SevenNet-0+D3(BJ) (machine-learned potential) run on NaH6TeO6F in R3, neutral H vacancy (site 1 of 2), 30-atom cell, from the pure elements finished: formation energy = 3.0 eV
DFT (PBE) run on Al4As3Sb in Pmm2, antimony-site selenium, 1 in 4 finished: substitution energy = -0.2 eV
HSE06@PBE run on Pb8SeS7, 2D slab finished: computed band gap = 2.2 eV
HSE06@PBE run on InBiS3 in P2_1/m, (010) surface plane, 3.9 Å film finished: electron affinity = 3.5 eV
DFT (PBEsol) run on NiIrSi2 in Pmm2, neutral iridium monovacancy, 32-atom cell finished: density of states within about 0.4 eV of the Fermi level = 0.268 states/eV per atom
DFT (PBE) run on Mo4W in Fmmm, (010) surface plane, 4.4 Å film finished: work function = 4.2 eV
DFT-LDA run on Mo2STe3 in P-3m1, molybdenum-site niobium (next to 6 Te), 1 in 12 (remark: doubtful: it includes the strain energy of another functional's geometry) finished: substitution energy = -0.5 eV
r2SCAN meta-GGA run on dicalcium nitride (Ca2N) in R-3m, (10-11) surface plane, 9.1 Å film finished: mean distance to the nearest neighbour = 2.356 Å, distance between the film's outermost nuclei = 7.418 Å, shortest distance between two atoms = 2.311 Å